First-principles data

We ran HSE06 on r2SCAN+rVV10 geometries on perovskite SrTiO3 with 2 Zr for Ti in 8 formula units (one quasi-random cell, stress-free) (remark: not checked against measurements) and found that its energy of formation from the perovskites, 0.75 SrTiO3 + 0.25 SrZrO3 is 65.0 meV per formula unit.